First-principles data

| formula | space group | system | functional | remark | result |
|---|---|---|---|---|---|
| trigonal ordered CuGa$_{0.5}$Al$_{0.5}$O$_2$ | P-3m1, #164 | - | LDA+U | - | cell volume per atom 10 Å³ per atom |
| orthorhombic ordered Zr$_{0.8}$Hf$_{0.2}$S$_2$ | Immm, #71 | - | DFT (LDA) | doubtful: it includes the strain energy of another functional's geometry | E$_f$ -1.6 eV atom⁻¹ |
| monoclinic Al3 Cu1 Ti2 | Cm, #8 | -0.75% biaxial strain in the (010) plane | DFT-r2SCAN | - | cell volume per atom 15 Å³ per atom |
| In4Se3S | Pm-3m | +3% uniaxial strain along [111], other dimensions held | DFT-PBEsol | - | N(E) within ~0.2 eV of E$_F$ 0.515 states/eV per atom; applied uniaxial stress (σ > 0 for tension) 2.191 GPa |
| monoclinic O8 V3 W1 | P2/m, #10 | - | DFT-PBEsol | - | ⟨d$_{NN}$⟩ (V site, 6-fold coordination) 1.936 Å |
| orthorhombic ordered Cd$_{0.5}$Zn$_{0.5}$Se$_{0.5}$Te$_{0.5}$ | Ima2, #46 | - | SevenNet-0 (machine-learned potential) | - | cell volume per atom 30 Å³ per atom |
| orthorhombic ordered SrHf$_{0.5}$Ti$_{0.5}$O$_3$ | Amm2, #38 | +1.5% biaxial strain in the (001) plane, other dimensions held | DFT-r2SCAN | - | avg. NN distance r$_{NN}$ 2.099 Å; smallest first-neighbour distance of oxygen 1.871 Å; longest O bond length in the first coordination shell 2.098 Å |
| TaSiC2 | P3m1 | +1.5% biaxial strain in the (0001) plane | MACE-MPA-0 (machine-learned potential) | - | cell volume per atom 13 Å³ per atom |
| orthorhombic O9 Ru2 Sr3 Ti1 | Cmmm, #65 | +1.5% uniaxial strain along [100] | DFT-PBE | - | N(E) within ~0.4 eV of E$_F$ 0.354 states/eV per atom; near-E$_F$ spin polarization -20.25 %; largest on-site spin moment 1.218 μ_B; ΔE vs. the undeformed cell 1.866 meV per atom; applied uniaxial stress (σ > 0 for tension) 3.187 GPa |
| MoRu9 | P-6m2 | -0.5% biaxial strain in the (0001) plane | DFT-r2SCAN | - | lattice parameter a 2.702 Å; c-axis length 21.52 Å; ρ 12.28 g/cm³; avg. NN distance r$_{NN}$ 2.645 Å; smallest first-neighbour distance of ruthenium 2.631 Å; longest Ru bond length in the first coordination shell 2.727 Å |
| Ga3As2Sb | I-4m2 | - | DFT-PBEsol | doubtful: the k-mesh, or the interpolation on it, may be too coarse | C$_{44}$ 43.70 GPa; polycrystalline Poisson's ratio ν (Hill average) 0.251; theoretical Vickers hardness (H$_v$, empirical model) 5.309 GPa; longitudinal acoustic velocity (polycrystalline average) 4.421 km/s; polycrystalline shear wave velocity 2.548 km/s; Debye temperature (elastic) 289.7 K |
| monoclinic As1 Ga1 In1 N1 | Pm, #6 | +1% uniaxial strain along [010] | PET-OMat-S (machine-learned potential) | - | cell volume per atom 19 Å³ per atom |